| crystal | symmetry | method | elastic tensor component C11 [GPa] | elastic tensor component C12 [GPa] | elastic tensor component C13 [GPa] | elastic tensor component C22 [GPa] | elastic tensor component C23 [GPa] | elastic tensor component C33 [GPa] |
|---|---|---|---|---|---|---|---|---|
| RuSi | Immm | r2SCAN | 348 | 117 | 136 | 461 | 179 | 603 |